Calculated properties

[HSE] Al2IrMn2PtRh2 [I-4, no. 82] (remark: doubtful: it includes the strain energy of another functional's geometry): E − E(P-4m2 order, 100% unlike pairs) = 12.94 meV/atom
[HSE] AgCuCl6 [R-3], at 1.5 GPa (remark: doubtful): calculated lowest direct bandgap = 0.587 eV
[LDA] SeTeV3 [Cmcm, no. 63]: calculated electronic band gap = 0.0 eV
[PET-OMat-S+D3(BJ) (machine-learned potential)] C10H8Br2Fe [P21, no. 4], pressurized to 1 GPa: lowest zone-center optical phonon frequency (negative if imaginary) = 39.68 cm^-1
[GGA-PBEsol] Au2PdTa [Pmmn, no. 59]: near-Fermi-level density of states (DOS, window half-width ≈ 0.2 eV) = 0.529 states/eV per atom
[GGA-PBEsol] alpha-cristobalite GeO2 [P41212], +2.4% biaxial strain in the (100) plane: effective mass of electrons = 0.46 mₑ
[HSE] Cd6S5Te [R3, no. 146], pressurized to 3 GPa: calculated electronic band gap = 2.0 eV
[LDA] Cl6Mg2Pb [P-31m, no. 162], +3% biaxial strain in (0001), no Poisson relaxation (remark: doubtful): hole conductivity effective mass (directional harmonic mean) = 0.970 mₑ
[GGA-PBEsol] FeMnTa4V2 [P4/mmm, no. 123]: formation enthalpy = -0.1 eV/atom
[r²SCAN] F6HfNb [Fm-3m, no. 225], biaxially strained by +0.5% in the (111) plane: calculated electronic band gap = 0.0 eV
[r2SCAN+rVV10] NbPt4S6Se4 [P3m1, no. 156], uniaxially strained by +1.6% along [11-20]: strain averaged over the two transverse directions = -0.726 %
[rSCAN] NiSi2 [Fm-3m, no. 225], +1.5% biaxial strain in (001), no Poisson relaxation: near-Fermi-level density of states (DOS, window half-width ≈ 0.2 eV) = 0.278 states/eV per atom, Fermi-surface average of v_F = 7.355 10⁵ m/s